According to rev-vdW-DF2, dissociation of adsorbed SiH₂Cl₂ into adsorbed SiHCl₂ and adsorbed H on Ni-terminated δ-Ni₂Si(100), axes ordered b < a < c, at a CO precoverage of 5.7 nm⁻² (in-plane cell area 1.05 nm²) (remark: the layer rearranges into a higher form than its reference, and a lower one may exist) has a Si-H bond length in the transition state (breaking bond) of 2.16 angstrom, a modulus of the imaginary harmonic frequency of the transition structure on a rigid slab of 388 cm-1, a net adsorbate charge at the transition state from Bader analysis of -0.05 e and a ZPE difference between transition state and initial state of -0.04 eV.
At the RPBE on rescaled r2SCAN geometries level, an extra B atom in amorphous Ta36Si14N50 (in one cell, at the highest saddle of the easiest endless path, with nearby atoms N 1.54, N 1.57, Si 2.08, Ta 2.34, Ta 2.34, Ta 2.79 Å away, without zero-point energy) (remark: not checked against measurements; the glass itself settled at a site, which makes this unsure; the glass itself settled at a saddle, which makes this unsure; a most stable site has a host atom moved to another place, and a lower one may have been missed; for H in metallic glasses such barriers are mostly above the measured ones; a learned potential made the glass) shows a diffusion barrier of 3.35 eV.
At the DFT-r2SCAN level, a Zn atom (neighbours O at 1.94, 1.97, 1.99 and 2.02 Å; nearest metal Zn at 2.72 Å; 4.17 Å from the defect) at an O vacancy with one H 2.1 Å away (charge 0; as H on metal; the missing O was bonded to 1 Ga and 3 Zn; the metals nearest to the vacant site are Ga at 1.7 Å, Zn at 2.1 Å, Zn at 2.4 Å, Zn at 2.4 Å and Zn at 3.3 Å) in amorphous gallium zinc oxide with an atomic Ga:Zn ratio of 1:2 (remark: not checked against measurements; a learned potential made the glass; it may ionize in a larger cell; the isotropic part lacks core polarization; this form is never the stable one in HSE06) shows a Fermi contact term a_iso for ⁶⁷Zn of 28.6 MHz, a smallest-magnitude principal value of the ⁶⁷Zn hyperfine tensor of 27.5 MHz, a ⁶⁷Zn hyperfine tensor eigenvalue of second-largest magnitude of 27.9 MHz and a largest-magnitude principal value of the ⁶⁷Zn hyperfine tensor of 30.3 MHz.
At the DFT-r2SCAN level, ZrO₂ with the antipolar Pbca structure (+2% biaxial strain relative to the polar phase's (101) plane, lowest-energy orientation for this phase) (remark: not checked against measurements) shows a shortest pseudocubic lattice parameter of 5.078 angstrom, an intermediate pseudocubic lattice parameter of 5.173 angstrom and a maximum pseudocubic lattice parameter of 5.303 angstrom.
According to DFT-r2SCAN, antipolar o-Hf₀.₅Zr₀.₅O₂ (Pbca) doped with 12.5 cat.% Y and with F on 6.25% of the anion sites (0 GPa, Hf₁₄Zr₁₄Y₄O₆₀F₄ quasirandom supercell, single configuration) (remark: not checked against measurements) has a relative energy (polar Pca2_1 phase = 0) of -8.3 meV per formula unit.
At the RPBE level, an isolated Rh adatom on Hf(0001) (remark: the same calculation in r2SCAN+rVV10 missed its lab check on metal adatoms; the slab's magnetism may be an artefact) shows an E_ad, free-atom reference (negative for exothermic adsorption) of -6.306 eV.
At the r2SCAN on HSE06 geometries level, a W-for-Ga substitution in wurtzite GaN (net charge +2, electron spin 1/2, roughly Cs local symmetry) shows a total net spin on gallium atoms of 0.12 electrons, a total net spin on nitrogen atoms of 0.20 electrons and a total net spin on tungsten atoms of 0.68 electrons.
At the r2SCAN ΔSCF on r2SCAN+rVV10 geometries level, an N atom (bonded to 2 C and Hf, and to Mo of the surface; one of 2 alike) of intact adsorbed HfCp(NMe2)3 on Mo(110), with half a layer of O in threefold hollows (2×1) (coverage 0.89 per nm²) (remark: not checked against measurements; at best metastable, as a reacted form is lower) shows a core-level N 1s binding-energy shift (relative to N bonded to 2 C and Hf in gaseous HfCp(NMe2)3, a mean over 3 such atoms, after adding the adsorbate-free surface's work function) of 0.33 eV, an initial-state part of the N 1s shift (relative to N bonded to 2 C and Hf in gaseous HfCp(NMe2)3, a mean over 3 such atoms, after adding the adsorbate-free surface's work function) of 2.44 eV and a final-state (screening) part of the N 1s shift (relative to N bonded to 2 C and Hf in gaseous HfCp(NMe2)3, a mean over 3 such atoms, after adding the adsorbate-free surface's work function) of -2.11 eV.
According to DD-PBE0, interstitial O in amorphous Ga2O3 (Fermi level at the conduction band minimum, against ½O2) (remark: a learned potential made the glass; not checked against measurements, and a related check on crystals missed) has a std. dev. of formation energy over sites, q = -2 of 0.38 eV.
At the r2SCAN on HSE06 geometries level, Sn on Hf's site next to interstitial N in monoclinic HfO2 in P21/c (charge +2, spin 1/2, about C1 symmetry, nucleus: Hf with 7 O at 2.02 to 2.24 Å and 1 N at 2.60 Å, 2.6 Å from the atom with the most spin) shows a Voronoi spin population of the atom of 0.002 electrons.
According to DFT-r2SCAN, the Σ = 5 (310) symmetric tilt boundary about [001] in fcc iridium decorated with substitutional thorium (one Th atom per 0.23 nm² of GB area, tension normal to the GB at 0 K, lateral lattice parameters fixed, 44-site bicrystal, minimum width 3.9 Å, GB spacing 14 Å, strain relative to the length of the clean bicrystal) (remark: a rearranged structure's, as its atoms slid first) has a most-stretched Ir–Ir bond length at peak stress of 3.80 angstrom, a largest empty-sphere radius at the maximum stress, measured to nuclear centres of 2.4 angstrom and a largest shear offset between neighbouring atoms at the highest stress of 0.6 angstrom.
At the rev-vdW-DF2 level, Ni(CH2CHCH2)Cp adsorbed on Si-terminated NiSi2(111) precovered with 5.2 CH3 per nm² (in-plane cell area 1.15 nm²) shows a shortest adsorbate-to-substrate Ni–Si bond distance of 2.33 angstrom, a shortest adsorbate-to-substrate C–Si bond distance of 1.93 angstrom, a longest nickel-carbon bond length in the adsorbate of 2.25 angstrom and a d_max(C-C) within the adsorbate of 1.51 angstrom.
According to r2SCAN molecular dynamics, one impact of a neutral 5 eV H atom on reconstructed F-terminated amorphous Al₂O₃ (perpendicular incidence, path 1.32 Å from F lying 0.7 Å above the top and 1.45 Å from Al lying 0.5 Å below the top, slab temperature 0 K) (remark: not checked against measurements; one trajectory, not a mean; a learned potential made the glass) has a kinetic energy retained by the reflected hydrogen of 3.95 eV, a fraction of incident energy retained by the reflected H of 79.1 %, an angle of reflection θ_r of H relative to the normal of 21 ° and a deflection angle of the reflected H from its incoming direction of 159 °.
According to DFT-r2SCAN, Ar migration by the interstitial mechanism in ZrSi2 in Cmcm (at rest Ar takes a site of Si and pushes that atom out, at the highest saddle for diffusion in three dimensions, Ar next to 3 Zr and 7 Si, host Si displaced off the lattice sites) has a shortest argon-zirconium distance of 2.47 angstrom, a shortest argon-silicon distance of 2.53 angstrom and a distance from Ar to the nearest ideal Si lattice site (vacant) of 1.50 angstrom.
At the ωB97M-V//ωB97X-D3(BJ) level, the gas-phase dissociative electron attachment e⁻ + SbCl2(NEt2) → SbCl(NEt2)⁻ + Cl (remark: not checked against measurements) shows a thermochemical threshold at 0 K of 1.92 eV.
At the DFT-r2SCAN level, an O atom (bonded to 2 In and 2 Zn; 2.72 Å from the defect) at an O vacancy (charge +2; the missing O was bonded to 1 In and 2 Zn; nearest metals Zn at 1.9 Å, Zn at 2.2 Å, Zn at 2.6 Å, In at 3.0 Å and In at 3.4 Å) in amorphous InGaZnO_x (In/Ga/Zn molar ratio 1/1/4) (remark: such values missed their lab check; a learned potential made the glass) shows a ¹⁷O QCC (C_Q) of 2.90 MHz and an asymmetry parameter η of the electric field gradient tensor of 0.32.